Simulation summary

YPt₂Cu in P4/mmm by PET-OMat-S (machine-learned potential) => atomic volume 17.0 Å3/atom
BeHgS₂ in R3m by PBEsol => bulk modulus 70 GPa